Relaxed structures from a DFT study of CH4 adsorbed on Si-terminated NbSi2(10-12) precovered with 3.9 Cl per nm²

They can include metastable forms and reference structures, such as a clean host or a free molecule. Learned potentials proposed many of the starting structures, and made any amorphous part.

A slab (CCl6H4Nb27Si60), relaxed in rev-vdW-DF2 with the first 45 atoms held:
98
Lattice="14.3393 0 0 -4.658 10.7008 0 0 0 25" pbc="T T F"
Si 10.837 1.617 6
Si 6.56 2.243 6.037
Si -0.275 5.184 6
Si 9.787 5.81 6.037
Si 2.952 8.751 6
Si -1.325 9.377 6.037
Si 13.782 0.504 6.487
Si 2.67 4.071 6.487
Si 5.897 7.638 6.487
Nb 8.364 0.541 6.881
Si 4.105 1.081 6.863
Nb 11.592 4.108 6.881
Si 7.332 4.648 6.863
Nb 0.479 7.674 6.881
Si 10.559 8.215 6.863
Nb 0.284 2.986 7.313
Nb 3.511 6.553 7.313
Nb 6.738 10.12 7.313
Nb 1.702 0.082 7.744
Nb 4.929 3.648 7.744
Nb 8.156 7.215 7.744
Si 9.119 3.031 7.763
Si -1.993 6.598 7.763
Si 1.234 10.165 7.763
Si 12.238 1.901 8.138
Si 1.126 5.468 8.138
Si 4.353 9.035 8.138
Si 6.803 2.023 8.588
Si 2.526 2.649 8.626
Si 10.03 5.59 8.588
Si 5.753 6.216 8.626
Si -1.082 9.157 8.588
Si 8.981 9.783 8.626
Si 9.748 0.911 9.076
Si -1.364 4.478 9.076
Si 1.863 8.045 9.076
Nb 4.331 0.947 9.47
Si 0.071 1.487 9.451
Nb 7.558 4.514 9.47
Si 3.298 5.054 9.451
Nb 10.785 8.081 9.47
Si 6.525 8.621 9.451
Nb 10.589 3.393 9.901
Nb -0.523 6.96 9.901
Nb 2.704 10.526 9.901
Nb 12.006 0.496 10.294
Si 5.098 3.437 10.319
Nb 0.894 4.063 10.291
Si 8.325 7.003 10.319
Nb 4.122 7.63 10.294
Si -2.787 10.57 10.319
Si 8.226 2.295 10.706
Si 11.452 5.862 10.706
Si 0.34 9.429 10.706
Si 1.72 6.634 11.15
Si 2.696 2.423 11.237
Si 12.832 3.069 11.151
Si 5.923 5.989 11.237
Si 9.151 9.557 11.237
Si 4.947 10.203 11.153
Si 5.733 1.33 11.727
Si 8.96 4.897 11.728
Si -2.152 8.464 11.727
Nb 0.286 1.397 11.995
Nb 3.512 4.963 11.996
Nb 6.74 8.53 11.995
Si 10.484 1.856 12.166
Si -0.628 5.421 12.169
Si 2.599 8.99 12.166
Nb 3.358 0.225 12.422
Nb 6.585 3.791 12.422
Nb 9.812 7.358 12.422
Si 12.239 0.211 12.941
Nb 7.978 0.828 12.863
Si 1.127 3.78 12.932
Nb 11.206 4.394 12.863
Si 4.354 7.346 12.941
Nb 0.093 7.961 12.864
Si 4.229 2.775 13.115
Si 7.456 6.341 13.114
Si -3.657 9.909 13.115
Si 12.859 2.552 13.547
Si 8.9 3.123 13.479
Si 1.755 6.128 13.544
Si -2.213 6.69 13.479
Si 4.971 9.685 13.549
Si 1.013 10.257 13.479
Cl 3.38 1.573 14.761
Cl 6.609 5.138 14.759
Cl 9.836 8.706 14.759
Cl 6.69 0.504 15.161
Cl 9.921 4.068 15.162
Cl -1.195 7.641 15.16
H -0.436 4.418 16.101
H 1.086 3.502 16.351
H 1.041 5.27 16.648
C 0.471 4.335 16.715
H 0.19 4.154 17.76

A slab (CCl6H4Nb27Si60), relaxed in rev-vdW-DF2 with the first 45 atoms held:
98
Lattice="14.3393 0 0 -4.658 10.7008 0 0 0 25" pbc="T T F"
Si 10.837 1.617 6
Si 6.56 2.243 6.037
Si -0.275 5.184 6
Si 9.787 5.81 6.037
Si 2.952 8.751 6
Si -1.325 9.377 6.037
Si 13.782 0.504 6.487
Si 2.67 4.071 6.487
Si 5.897 7.638 6.487
Nb 8.364 0.541 6.881
Si 4.105 1.081 6.863
Nb 11.592 4.108 6.881
Si 7.332 4.648 6.863
Nb 0.479 7.674 6.881
Si 10.559 8.215 6.863
Nb 0.284 2.986 7.313
Nb 3.511 6.553 7.313
Nb 6.738 10.12 7.313
Nb 1.702 0.082 7.744
Nb 4.929 3.648 7.744
Nb 8.156 7.215 7.744
Si 9.119 3.031 7.763
Si -1.993 6.598 7.763
Si 1.234 10.165 7.763
Si 12.238 1.901 8.138
Si 1.126 5.468 8.138
Si 4.353 9.035 8.138
Si 6.803 2.023 8.588
Si 2.526 2.649 8.626
Si 10.03 5.59 8.588
Si 5.753 6.216 8.626
Si -1.082 9.157 8.588
Si 8.981 9.783 8.626
Si 9.748 0.911 9.076
Si -1.364 4.478 9.076
Si 1.863 8.045 9.076
Nb 4.331 0.947 9.47
Si 0.071 1.487 9.451
Nb 7.558 4.514 9.47
Si 3.298 5.054 9.451
Nb 10.785 8.081 9.47
Si 6.525 8.621 9.451
Nb 10.589 3.393 9.901
Nb -0.523 6.96 9.901
Nb 2.704 10.526 9.901
Nb 12.007 0.496 10.294
Si 5.099 3.437 10.319
Nb 0.894 4.063 10.291
Si 8.325 7.003 10.319
Nb 4.122 7.63 10.294
Si -2.787 10.57 10.319
Si 8.226 2.295 10.706
Si 11.452 5.862 10.706
Si 0.34 9.429 10.706
Si 1.72 6.634 11.149
Si 2.696 2.423 11.237
Si 12.832 3.069 11.151
Si 5.923 5.989 11.237
Si 9.151 9.557 11.237
Si 4.947 10.203 11.153
Si 5.733 1.33 11.727
Si 8.96 4.897 11.728
Si -2.152 8.464 11.726
Nb 0.286 1.397 11.995
Nb 3.512 4.963 11.996
Nb 6.74 8.53 11.995
Si 10.485 1.856 12.166
Si -0.628 5.421 12.169
Si 2.599 8.99 12.166
Nb 3.358 0.225 12.422
Nb 6.585 3.791 12.422
Nb 9.812 7.358 12.422
Si 12.24 0.211 12.941
Nb 7.978 0.827 12.863
Si 1.127 3.781 12.932
Nb 11.206 4.394 12.863
Si 4.355 7.346 12.941
Nb 0.092 7.961 12.864
Si 4.229 2.775 13.115
Si 7.456 6.341 13.114
Si -3.657 9.909 13.115
Si 12.86 2.552 13.547
Si 8.9 3.122 13.479
Si 1.757 6.131 13.544
Si -2.214 6.69 13.479
Si 4.973 9.686 13.549
Si 1.013 10.257 13.478
Cl 3.379 1.574 14.761
Cl 6.609 5.138 14.759
Cl 9.835 8.706 14.759
Cl 6.69 0.504 15.161
Cl 9.921 4.068 15.162
Cl -1.195 7.642 15.16
H -0.446 4.415 16.083
H 1.097 3.549 16.372
H 0.999 5.322 16.624
C 0.455 4.373 16.709
H 0.168 4.21 17.755

A slab (CCl6H4Nb27Si60), relaxed in rev-vdW-DF2 with the first 45 atoms held:
98
Lattice="14.3393 0 0 -4.658 10.7008 0 0 0 25" pbc="T T F"
Si 10.837 1.617 6
Si 6.56 2.243 6.037
Si -0.275 5.184 6
Si 9.787 5.81 6.037
Si 2.952 8.751 6
Si -1.325 9.377 6.037
Si 13.782 0.504 6.487
Si 2.67 4.071 6.487
Si 5.897 7.638 6.487
Nb 8.364 0.541 6.881
Si 4.105 1.081 6.863
Nb 11.592 4.108 6.881
Si 7.332 4.648 6.863
Nb 0.479 7.674 6.881
Si 10.559 8.215 6.863
Nb 0.284 2.986 7.313
Nb 3.511 6.553 7.313
Nb 6.738 10.12 7.313
Nb 1.702 0.082 7.744
Nb 4.929 3.648 7.744
Nb 8.156 7.215 7.744
Si 9.119 3.031 7.763
Si -1.993 6.598 7.763
Si 1.234 10.165 7.763
Si 12.238 1.901 8.138
Si 1.126 5.468 8.138
Si 4.353 9.035 8.138
Si 6.803 2.023 8.588
Si 2.526 2.649 8.626
Si 10.03 5.59 8.588
Si 5.753 6.216 8.626
Si -1.082 9.157 8.588
Si 8.981 9.783 8.626
Si 9.748 0.911 9.076
Si -1.364 4.478 9.076
Si 1.863 8.045 9.076
Nb 4.331 0.947 9.47
Si 0.071 1.487 9.451
Nb 7.558 4.514 9.47
Si 3.298 5.054 9.451
Nb 10.785 8.081 9.47
Si 6.525 8.621 9.451
Nb 10.589 3.393 9.901
Nb -0.523 6.96 9.901
Nb 2.704 10.526 9.901
Nb 12.006 0.496 10.291
Si 5.098 3.436 10.319
Nb 0.894 4.063 10.294
Si 8.325 7.003 10.319
Nb 4.122 7.63 10.294
Si -2.786 10.57 10.319
Si 8.225 2.295 10.706
Si 11.453 5.862 10.707
Si 0.34 9.429 10.706
Si 4.947 10.202 11.15
Si 2.696 2.422 11.237
Si 12.832 3.067 11.151
Si 5.924 5.99 11.237
Si 1.72 6.636 11.153
Si 9.151 9.556 11.236
Si 5.733 1.33 11.728
Si 8.96 4.897 11.727
Si -2.152 8.464 11.727
Nb 0.285 1.396 11.996
Nb 3.513 4.963 11.995
Nb 6.74 8.53 11.994
Si 10.485 1.854 12.169
Si -0.628 5.423 12.166
Si 2.599 8.99 12.166
Nb 3.358 0.224 12.422
Nb 6.585 3.791 12.422
Nb 9.812 7.358 12.422
Si 12.239 0.213 12.932
Nb 7.979 0.827 12.862
Si 1.127 3.779 12.941
Nb 11.205 4.394 12.864
Si 4.355 7.346 12.942
Nb 0.093 7.961 12.863
Si 4.229 2.774 13.114
Si 7.455 6.342 13.115
Si -3.656 9.908 13.115
Si 12.867 2.56 13.547
Si 8.898 3.122 13.478
Si 1.745 6.119 13.549
Si -2.214 6.69 13.479
Si 4.978 9.69 13.545
Si 1.015 10.256 13.479
Cl 3.384 1.571 14.759
Cl 6.608 5.139 14.759
Cl 9.833 8.707 14.761
Cl 6.698 0.499 15.162
Cl 9.916 4.073 15.162
Cl -1.195 7.638 15.161
H 11.158 1.307 16.168
H 7.314 10.412 16.267
C 11.266 0.391 16.763
H 5.63 10.603 16.853
H 11.643 0.644 17.761

A slab (CCl6H4Nb27Si60), relaxed in rev-vdW-DF2 with the first 45 atoms held:
98
Lattice="14.3393 0 0 -4.658 10.7008 0 0 0 25" pbc="T T F"
Si 10.837 1.617 6
Si 6.56 2.243 6.037
Si -0.275 5.184 6
Si 9.787 5.81 6.037
Si 2.952 8.751 6
Si -1.325 9.377 6.037
Si 13.782 0.504 6.487
Si 2.67 4.071 6.487
Si 5.897 7.638 6.487
Nb 8.364 0.541 6.881
Si 4.105 1.081 6.863
Nb 11.592 4.108 6.881
Si 7.332 4.648 6.863
Nb 0.479 7.674 6.881
Si 10.559 8.215 6.863
Nb 0.284 2.986 7.313
Nb 3.511 6.553 7.313
Nb 6.738 10.12 7.313
Nb 1.702 0.082 7.744
Nb 4.929 3.648 7.744
Nb 8.156 7.215 7.744
Si 9.119 3.031 7.763
Si -1.993 6.598 7.763
Si 1.234 10.165 7.763
Si 12.238 1.901 8.138
Si 1.126 5.468 8.138
Si 4.353 9.035 8.138
Si 6.803 2.023 8.588
Si 2.526 2.649 8.626
Si 10.03 5.59 8.588
Si 5.753 6.216 8.626
Si -1.082 9.157 8.588
Si 8.981 9.783 8.626
Si 9.748 0.911 9.076
Si -1.364 4.478 9.076
Si 1.863 8.045 9.076
Nb 4.331 0.947 9.47
Si 0.071 1.487 9.451
Nb 7.558 4.514 9.47
Si 3.298 5.054 9.451
Nb 10.785 8.081 9.47
Si 6.525 8.621 9.451
Nb 10.589 3.393 9.901
Nb -0.523 6.96 9.901
Nb 2.704 10.526 9.901
Nb 12.006 0.496 10.291
Si 5.098 3.437 10.319
Nb 0.895 4.063 10.294
Si 8.325 7.003 10.319
Nb 4.122 7.63 10.294
Si -2.787 10.57 10.319
Si 8.225 2.295 10.706
Si 11.452 5.862 10.706
Si 0.34 9.429 10.706
Si 12.832 3.067 11.15
Si 2.696 2.422 11.237
Si 5.924 5.99 11.237
Si 1.72 6.636 11.153
Si 9.15 9.557 11.237
Si 4.947 10.203 11.151
Si 5.733 1.33 11.728
Si 8.96 4.897 11.727
Si -2.152 8.464 11.727
Nb 0.285 1.396 11.996
Nb 3.513 4.963 11.995
Nb 6.74 8.53 11.995
Si 10.485 1.854 12.169
Si -0.628 5.423 12.166
Si 2.599 8.99 12.166
Nb 3.358 0.225 12.422
Nb 6.585 3.791 12.422
Nb 9.812 7.359 12.422
Si 12.239 0.213 12.932
Nb 7.979 0.827 12.863
Si 1.127 3.779 12.941
Nb 11.205 4.394 12.864
Si 4.354 7.345 12.941
Nb 0.093 7.961 12.863
Si 4.228 2.775 13.114
Si 7.455 6.342 13.115
Si -3.657 9.908 13.115
Si 12.867 2.561 13.545
Si 8.898 3.123 13.479
Si 1.745 6.118 13.549
Si -2.214 6.69 13.479
Si 4.974 9.685 13.546
Si 1.014 10.257 13.479
Cl 3.382 1.571 14.759
Cl 6.608 5.139 14.759
Cl 9.833 8.707 14.761
Cl 6.694 0.501 15.162
Cl 9.917 4.075 15.16
Cl -1.195 7.638 15.161
H 10.661 0.902 16.066
H 7.455 10.586 16.338
C 11.542 0.748 16.704
H 12.173 1.645 16.674
H 11.219 0.564 17.735

A slab (CCl6H4Nb27Si60), relaxed in rev-vdW-DF2 with the first 45 atoms held:
98
Lattice="14.3393 0 0 -4.658 10.7008 0 0 0 25" pbc="T T F"
Si 10.837 1.617 6
Si 6.56 2.243 6.037
Si -0.275 5.184 6
Si 9.787 5.81 6.037
Si 2.952 8.751 6
Si -1.325 9.377 6.037
Si 13.782 0.504 6.487
Si 2.67 4.071 6.487
Si 5.897 7.638 6.487
Nb 8.364 0.541 6.881
Si 4.105 1.081 6.863
Nb 11.592 4.108 6.881
Si 7.332 4.648 6.863
Nb 0.479 7.674 6.881
Si 10.559 8.215 6.863
Nb 0.284 2.986 7.313
Nb 3.511 6.553 7.313
Nb 6.738 10.12 7.313
Nb 1.702 0.082 7.744
Nb 4.929 3.648 7.744
Nb 8.156 7.215 7.744
Si 9.119 3.031 7.763
Si -1.993 6.598 7.763
Si 1.234 10.165 7.763
Si 12.238 1.901 8.138
Si 1.126 5.468 8.138
Si 4.353 9.035 8.138
Si 6.803 2.023 8.588
Si 2.526 2.649 8.626
Si 10.03 5.59 8.588
Si 5.753 6.216 8.626
Si -1.082 9.157 8.588
Si 8.981 9.783 8.626
Si 9.748 0.911 9.076
Si -1.364 4.478 9.076
Si 1.863 8.045 9.076
Nb 4.331 0.947 9.47
Si 0.071 1.487 9.451
Nb 7.558 4.514 9.47
Si 3.298 5.054 9.451
Nb 10.785 8.081 9.47
Si 6.525 8.621 9.451
Nb 10.589 3.393 9.901
Nb -0.523 6.96 9.901
Nb 2.704 10.526 9.901
Nb 12.006 0.496 10.294
Si 5.098 3.436 10.318
Nb 0.894 4.064 10.295
Si 8.325 7.004 10.319
Nb 4.121 7.63 10.295
Si -2.787 10.57 10.318
Si 8.225 2.295 10.707
Si 11.453 5.862 10.706
Si 0.34 9.429 10.706
Si 1.72 6.635 11.148
Si 2.697 2.422 11.236
Si 12.832 3.069 11.153
Si 5.924 5.99 11.237
Si 9.151 9.557 11.237
Si 4.947 10.203 11.153
Si 5.732 1.331 11.728
Si 8.96 4.897 11.728
Si -2.152 8.464 11.727
Nb 0.286 1.397 11.995
Nb 3.513 4.964 11.993
Nb 6.74 8.531 11.995
Si 10.484 1.856 12.166
Si -0.629 5.423 12.165
Si 2.599 8.99 12.166
Nb 3.358 0.224 12.421
Nb 6.584 3.792 12.423
Nb 9.812 7.358 12.421
Si 12.239 0.21 12.941
Nb 7.978 0.827 12.863
Si 1.129 3.779 12.942
Nb 11.205 4.394 12.863
Si 4.353 7.343 12.943
Nb 0.093 7.961 12.863
Si 4.226 2.775 13.115
Si 7.456 6.342 13.114
Si -3.656 9.909 13.115
Si 12.857 2.55 13.549
Si 8.899 3.122 13.479
Si 1.747 6.122 13.54
Si -2.213 6.689 13.478
Si 4.97 9.682 13.549
Si 1.013 10.257 13.479
Cl 3.38 1.569 14.758
Cl 6.613 5.138 14.761
Cl 9.837 8.705 14.759
Cl 6.689 0.503 15.161
Cl 9.918 4.069 15.161
Cl -1.191 7.633 15.162
H 3.763 4.859 15.991
H 2.131 4.22 16.372
C 2.943 4.87 16.722
H 2.571 5.896 16.837
H 3.311 4.505 17.689
